## ionization equilibrium [Pt(C2HO4)(H2O)3]⁺ ⇌ H⁺ + [Pt(C2O4)(H2O)2] + H2O in aqueous media, ligand, in any protonation state: oxalate
ωB97M-V/SMD//B3LYP-D4 with 12 explicit outer waters plus a DLPNO-CCSD(T) correction found without them results
remark: the same calculation in ωB97M-V/SMD missed its lab check; the method's mean absolute error on like measurements is 1.9 log units
pKa at 25 °C: -5.2

## dehydroxylated α-quartz SiO2(0001) with siloxane bridges, etch step (*O)2SiF2 + HF(g) + HF(g) → (*O)SiF3 + *OH + HF(g) (HF breaking the Si-O back bond, with a second HF as the proton's relay; once the site has reacted with 2 HF), 1.44 nm² supercell
r2SCAN+rVV10 results
remark: not checked against measurements; a better way to the gas may need less
desorption energy of the gaseous product: 0.39 eV

## ordered Hf0.5Zr0.5O2 (#4), point defect Pt_{Zr}, atomically ordered alloy
r2SCAN results
remark: the spin is unsure
unpaired electrons (charge +3): 1
unpaired electrons (charge +1): 1
unpaired electrons (charge 0): 0.0
unpaired electrons (charge -1): 1
unpaired electrons (charge -2): 0.0
unpaired electrons (charge -4): 0.0

## CF3CHO adsorbed on the Ir(111) surface precovered with 2.9 × 10^14 I atoms/cm², 1.03 nm² surface supercell
RPBE//rev-vdW-DF2 results
remark: the same calculation in rev-vdW-DF2 missed its lab check on clean surfaces
adsorption energy (negative if bound): -0.08 eV
change in adsorption energy from the clean surface (positive if weaker): -0.06 eV

## the gas-phase protolysis Zn(C2H5)2 + H2O2 → Zn(C2H5)(OOH) + C2H6
CCSD(T)//ωB97X-D3(BJ) results
remark: the same calculation in ωB97M-V missed its lab check on activation energies; its basis overbinds saddles with such heavy atoms, so the barrier is probably too low
activation enthalpy at 298 K (from separated reactants, singlet path): 45.0 kJ/mol

## In-Ga-Zn oxide (amorphous, 10:1:1 metal atomic ratio), O atom (bonded to 3 In; 2.62 Å from the defect) at an O vacancy (charge +2; the missing O was bonded to 2 In and 1 Zn; nearest metals Zn at 2.2 Å, In at 2.3 Å, In at 2.9 Å, Ga at 3.0 Å and In at 3.6 Å)
HSE06 on r2SCAN geometries results
remark: such values missed their lab check; a learned potential made the glass
quadrupole coupling C_Q of ¹⁷O: -5.08 MHz

## GaF3 + PH3 → Ga(PH2)F2 + HF (gas-phase protonolysis)
transition-state theory with Eckart tunneling on ωB97M-V//ωB97X-D3(BJ) results
remark: this method missed its lab check on rates
log10 of the rate constant in cm³ molecule⁻¹ s⁻¹ (100 °C, high-pressure limit): -18.8
log10 of the rate constant in cm³ molecule⁻¹ s⁻¹ (200 °C, high-pressure limit): -17.6
log10 of the rate constant in cm³ molecule⁻¹ s⁻¹ (300 °C, high-pressure limit): -16.8
log10 of the rate constant in cm³ molecule⁻¹ s⁻¹ (400 °C, high-pressure limit): -16.2

## reaction Cu(Me-amd)* → Cu* + Me-amd* on Al-terminated θ-CuAl2(001) precovered with 6.2 C2H5 per nm², 1.46 nm² cell, Me-amd: N,N'-dimethylacetamidinate
rev-vdW-DF2 results
remark: this method missed its lab check on clean surfaces' barriers; the surface itself rearranges; the layer rearranges into a higher form than its reference, and a lower one may exist; the layer has a lower arrangement that the search missed; the barrier may be far too high, as the path may not begin at the reactant's lowest pose; the saddle has no imaginary mode on a rigid slab
activation barrier from the adsorbed reactant: 0.38 eV

## second intermediate in the aqueous oxidation of the Ge-Si bond of Ge(SiH3)2(OH)-SiH3 (a cluster model of SiGe) by H2O2 with F⁻, 3 further explicit waters, etchant at 1 mol/L, its parts already together, multistep oxidation; at this point: with the bond broken and nothing in its place
B3LYP-D4/C-PCM results
Ge-Si distance (bond to the leaving group): 3.118 Å

## inward diffusion of Cl at the Al/Ru-terminated RuAl(110) surface, 1.3 Cl atoms/nm², from its most stable site on the surface to that 2.15 to 4.3 Å deep
RPBE on rescaled rev-vdW-DF2 geometries results
remark: not checked against measurements; the saddle leads to a state with a displaced host atom
overall barrier (without zero-point energy): 6.77 eV

## free-standing β-Ga2O3 (100) slab (C2/m phase) with 6 cation layers, indexed on a 12.2 × 3.0 × 5.8 Å cell, 2×1 cell, bare, doped with 1 Mg for Ga and 1 interstitial H per 35 Å² cell, dopants in the second cation layer
PBEsol on r2SCAN+rVV10 geometries results
remark: the same calculation in r2SCAN+rVV10 missed its lab check
segregation energy from the film's middle (negative if favorable): -0.030 eV per Mg

## WOCl4* → WOCl3* + Cl* on H-precovered, Si-terminated tetragonal WSi2(112) (7.2 H/nm²), 1.24 nm² surface supercell
harmonic transition-state theory on optB88-vdW//rev-vdW-DF2 results
remark: the same calculation in rev-vdW-DF2 missed its lab check on clean surfaces' barriers; the layer rearranges into a higher form than its reference, and a lower one may exist; any barrier to entering the layer is left out; DFT didn't follow the whole path; may be too fast, as any rise to the separated fragments isn't counted
log10 of the reaction probability per collision from the gas (300 °C, if the layer doesn't block it): 0.0

## exchange reaction Sn(CH3)3Cl(g) + Al(CH3)3(g) → Sn(CH3)4(g) + Al(CH3)2Cl(g)
ωB97X-D3(BJ) results
reaction entropy at 298 K and 1 bar: -7.4 J/(mol K)
zero-point contribution to the reaction enthalpy: 2.8 kJ/mol

## bixbyite In2O3, Ti_{In}-V_{In} pair, 6-fold O-coordinated In site (mean distance 2.18 Å) and 6-fold O-coordinated In site (mean distance 2.19 Å), total magnetic moment 2 μB for q = +2 and 1 μB for q = +1
HSE06 results
remark: the same atoms are lower as another defect; the host also self-traps holes; from an extrapolated curve; such barriers missed their lab check, and real ones can be far lower
classical capture barrier from the configuration-coordinate curves (hole capture at charge +1): 0.04 eV
Marcus capture barrier (hole capture at charge +1): 0.05 eV

## non-crystalline SnO2, reaction Sn-O + HBr → Sn-Br + H-O of one molecule with one Sn-O bond, one representative bond, d(Sn–O) = 2.17 Å, forming ∠Sn–O–Sn = 101° and 106°, attacked Sn bound to 6 O, leaving O to 3 Sn
r2SCAN+rVV10 results
remark: this method missed its lab check on reaction energies; a learned potential made the glass; other bonds change too; the search is unsure in glasses with a metal; the molecule falls apart with no barrier
reaction energy (from the free gas and the empty glass, negative if favourable): 1.42 eV

## Si(111) carrying a monolayer of CH3, one on every top Si, one impact of a neutral 25 eV Ar atom, incident along the normal, on a line that passes 1.03 Å from H 2.3 Å above the top and 1.30 Å from H 2.3 Å above the top, slab at 0 K, at the moment of the greatest force on the projectile
r2SCAN results
remark: not checked against measurements; one trajectory, not a mean
potential energy (relative to the slab at rest and the projectile far away): 16.61 eV

## reaction Rh(acac)3* → Rh(CH3C(O)CHC(CH2)O)(acac)2* + H* on Rh(211) precovered with 10.1 H per nm², 1.78 nm² cell, acac: acetylacetonate
harmonic transition-state theory on rev-vdW-DF2 results
remark: this method missed its lab check on clean surfaces' barriers; any barrier to entering the layer is left out; may be too fast, as any rise to the separated fragments isn't counted
log10 of the reaction probability per collision from the gas (300 °C, if the layer doesn't block it): 0.0

## reaction Ru(CH3NC(CH3)NCH2)(Me-amd)* → Ru(Me-amd)* + CH3NC(CH3)NCH2* on Ru(10-15), Me-amd: N,N'-dimethylacetamidinate
harmonic transition-state theory on rev-vdW-DF2 results
remark: this method missed its lab check on barriers
log10 of the forward rate constant in s⁻¹ (200 °C): 11.2
log10 of the forward rate constant in s⁻¹ (300 °C): 11.5
log10 of the forward rate constant in s⁻¹ (400 °C): 11.6
log10 of the backward rate constant in s⁻¹ (300 °C, per site at unit coverages): 7.1

## an α-In2Se3-type monolayer of Al2SeTe2 (Se-Al-Te-Al-Te from the bottom), the polar form is the one with its fourfold metal below, in the reversed form with its fourfold metal above, on the polar form's lattice
LDA results
remark: not checked against measurements
valence band maximum relative to the vacuum above: -4.342 eV
conduction band minimum relative to the vacuum above: -3.467 eV

## 4H-SiC, Cl_{C}-C_{i} pair, C(h) site, total magnetization 0 μ_B (q = +1) and 1 μ_B (q = 0), metastable structure at q = +1
r2SCAN results
remark: it has rearranged away from the named sites; this method missed its lab check
transition level above valence band (+1/0): 1.83 eV
transition level below conduction band (+1/0): 0.78 eV

## substitutional Zr at a site 2.2 Å below the Ti(0001) surface
r2SCAN+rVV10 on rescaled rev-vdW-DF2 geometries results
remark: the same calculation in rev-vdW-DF2 missed its lab check on pure metals; magnetic, but relaxed without spin
substitution energy (Zr taken from solid Zr, Ti returned to solid Ti): 0.27 eV
segregation energy (from the like site 4.5 Å deep, negative if this site is favored): 0.05 eV

## InP (#216), oxygen on the phosphorus sublattice at the In-core 90° Shockley partial dislocation, Burgers vector 1/6⟨112⟩, line along ⟨110⟩, glide plane (111), core structure: glide set, with the double-period reconstruction, one defect per 16.7 Å of line
r2SCAN results
distance from O to its nearest atom (in the bulk, charge +1): 2.35 Å
Löwdin charge of O (in the bulk, charge +1): -0.72 e

## In-Ga-Zn oxide (amorphous, 1:1:4 metal atomic ratio), 12 Ga atoms, pristine structure from quench run 5
HSE06 on r2SCAN geometries results
remark: such values missed their lab check; a learned potential made the glass
mean size of the quadrupole coupling C_Q of ⁷¹Ga (over all): 12.5 MHz

## EtSH adsorbed on AlN(10-10), with one OH on each top Al and one H on each top N, coverage 1.08 per nm², intact
r2SCAN+rVV10 results
remark: the surface is metastable, as it has a lower form
shortest hydrogen bond (S-H···O, from the adsorbate's H to the acceptor): 2.02 Å
largest change in S-H bond length on adsorption: 0.011 Å